First-principles data

PBEsol on r2SCAN+rVV10 geometries run on isolated AlN(0001) slab of 7 cation planes built from the P6_3mc wurtzite phase, 2×2 cell, with 3 × (OH⁻ added on the positive face and H⁺ added on the negative face), doped with 1 Y for Al per 33 Å² cell, dopants in the middle layers (remark: not checked against measurements) finished: solution energy (taking up rock-salt YN and giving off wurtzite AlN) = 2.458 eV per Y
r2SCAN on r2SCAN+rVV10 geometries run on isolated slab with 6 metal-atom layers built from bulk P21/c ZrO₂ in the (1̄11) orientation, bare, doped with 1 Y for Zr and 1 interstitial H per 44 Å² cell, dopants in the middle layers (remark: not checked against measurements) finished: E_sol (bixbyite Y₂O₃ and H₂O consumed, monoclinic ZrO₂ released) = 0.080 eV per Y, magnitude of the doping-induced change in the vacuum-level step = 0.15 eV